Calculated properties

r2SCAN predicts that an aluminum dopant on a nickel site in nickel monosilicide [Pnma] (chemical-potential range limited by precipitation of the pure elements or by vacancies forming spontaneously, without other compounds as competing phases) (remark: not checked against measurements) has an E_sol(Al), Ni-rich, μ_Al = E_bulk(Al) of 2.26 eV and an E_sol(Al), Si-rich, μ_Al = E_bulk(Al) of 1.32 eV.

optB86b-vdW on r2SCAN geometries predicts that Ti on W's site in WSi2 [I4/mmm] (rich limits set by the pure elements or spontaneous vacancies, ignoring other compounds) (remark: not checked against measurements; may not be converged with the cell's size) has an E_sol(Ti), W-rich, μ_Ti = E_bulk(Ti) of -0.46 eV and an E_sol(Ti), Si-rich, μ_Ti = E_bulk(Ti) of -1.39 eV.

r2SCAN gives C trapped at a vacancy of Ta in TaN [P-6m2] (C next to 1 N, host N displaced off the lattice sites, including the vacancy's formation, C taken from diamond, removed Ta referred to the pure element) (remark: not checked against measurements) a heat of solution without zero-point correction of 6.67 eV.

PBEsol on rescaled r2SCAN geometries gives phosphorus at an interstitial site in IrAl [Pm3̄m] (lowest-energy site, P coordinated by 2 Al and 4 Ir, P from PH₃ with H₂ as by-product) (remark: not checked against measurements; the real crystal is probably full of vacancies, unlike this ideal one; the small cell strains the interstitial, raising its energy) a heat of solution without zero-point correction of 6.33 eV and a dissolution energy with r2SCAN zero-point correction of 6.18 eV.

r2SCAN+rVV10 on rescaled r2SCAN geometries gives the bound S–vacancy pair, with the vacancy on the Ti site, in titanium monoaluminide [P4/mmm] (S with 4 Ti and 8 Al neighbors, incl. Ti vacancy formation, μ_S from H₂S with H₂ as product, μ_Ti from pure Ti) (remark: not checked against measurements; run without spin, though r2SCAN would give the crystal moments) a heat of solution without zero-point correction of 0.30 eV and a dissolution energy with r2SCAN zero-point correction of 0.20 eV.

r2SCAN+rVV10 gives one Kr atom in amorphous SiO₂ structure of typical density obtained via bond-switching moves (lowest-energy interstitial site of one cell, centre 3.21 Å from the nearest pristine host atom, shortest contact with the host Kr···O 3.26 Å) (remark: not checked against measurements; the glass is a bond-switching model) a ΔE_sol (free gas → dissolved state, negative if exothermic) of -0.29 eV and a zero-point energy correction to the solution energy of 0.01 eV.

r2SCAN gives an additional Ca atom in carbon-doped oxide (SiCOH) with one methyl per Si atom (charge state q = +2, electron chemical potential at midgap, average over the cells' most stable sites) (remark: not checked against measurements; the glass is a bond-switching model) an insertion energy relative to bulk Ca of -0.70 eV and a solution energy relative to a free calcium atom of -2.81 eV.

RPBE on r2SCAN geometries gives a titanium dopant on an aluminum site in nickel monoaluminide [Pm3̄m] (chemical-potential range limited by precipitation of the pure elements or by vacancies forming spontaneously, without other compounds as competing phases) (remark: not checked against measurements) an E_sol(Ti), Ni-rich, μ_Ti = E_bulk(Ti) of -0.90 eV and an E_sol(Ti), Al-rich, μ_Ti = E_bulk(Ti) of 0.14 eV.